Calculated properties

Within BLYP, a neutral sulfur-site vacancy (next to 6 Pb) in MgPb2S2Se (space group No. 156) (supercell size: 24 atoms, reference: pure elements) (remark: doubtful: it includes the strain energy of another functional's geometry) is found to have an E_f of 1.68 eV.
Within PBEsol, neutral antimony on the calcium site in Ca2Pd3Sb2 (space group No. 12) (supercell size: 28 atoms, reference: pure elements) is found to have an E_f of 1.56 eV.
A neutral Ti vacancy (site 1 of 2) in Cu2Ti3O8 (space group C2/m) (26-atom cell, from the pure elements) was studied in MACE-MPA-0 (machine-learned potential) (remark: not the ground state), where its E_f equals 10.58 eV.
Within PBEsol, neutral zinc on the phosphorus site in SrCaZnPAs (space group No. 36) (supercell size: 30 atoms, reference: pure elements) is found to have an E_f of 3.33 eV.
A neutral silicon-site vacancy in Pt2GaSi (space group No. 11) (supercell size: 32 atoms, reference: pure elements) was studied in PET-MAD-S 1.6 (machine-learned potential), where its E_f equals 2.00 eV.
Within r2SCAN+rVV10, a neutral V vacancy (site 2 of 2) in V2NbMoTe8 (space group Pmm2) (24-atom cell, from the pure elements) is found to have an E_f of 2.71 eV.
Within HSE06, a neutral Rh-on-Co antisite (site 1 of 2) in RhCo2Ni3Al6 (space group Amm2) (24-atom cell, from the pure elements) (remark: doubtful: it includes the strain energy of another functional's geometry) is found to have an E_f of -1.75 eV.
A neutral nitrogen-site vacancy (site 1 of 3) in Ta3W2N5 (space group No. 187) (supercell size: 40 atoms, reference: pure elements) was studied in r2SCAN (remark: doubtful), where its E_f equals 1.49 eV.
A neutral silver-site vacancy in Zr4CoAg (space group No. 123) (supercell size: 24 atoms, reference: pure elements) was studied in PBEsol, where its E_f equals 1.60 eV.
A neutral antimony-site vacancy (site 4 of 6) in In4GaAlSb6 (space group No. 156) (supercell size: 36 atoms, reference: pure elements) was studied in r2SCAN+SOC (remark: doubtful: it includes the strain energy of another functional's geometry), where its E_f equals 2.81 eV.
Within PBEsol, neutral indium on the arsenic site (site 2 of 3) in In7As3Sb4 (space group No. 8) (supercell size: 42 atoms, reference: pure elements) (remark: doubtful) is found to have an E_f of 1.56 eV.
Within PBEsol, a neutral gallium-site vacancy (next to 4 As) in Ga2B4As3Sb3 (space group No. 156) (supercell size: 36 atoms, reference: pure elements) is found to have an E_f of 1.42 eV.
A neutral Pd-on-Au antisite in Mg4Pd3Au (space group R-3m) (32-atom cell, from the pure elements) was studied in PET-MAD-S 1.6 (machine-learned potential), where its E_f equals -0.27 eV.
Within HSE06, neutral tungsten on the aluminum site (next to 6 Al and 6 Ti) in Ti4WAl2C3 (space group No. 160) (supercell size: 40 atoms, reference: pure elements) (remark: doubtful: it includes the strain energy of another functional's geometry) is found to have an E_f of 2.62 eV.
Within PET-OMat-S (machine-learned potential), a neutral Cu-on-Y antisite in Y2Ni3Cu (space group P63/mmc) (36-atom cell, from the pure elements) is found to have an E_f of 0.33 eV.
A neutral niobium-site vacancy in Nb4ZnSi (space group No. 124) (supercell size: 24 atoms, reference: pure elements) was studied in SOGGA (remark: doubtful: it includes the strain energy of another functional's geometry), where its E_f equals 3.74 eV.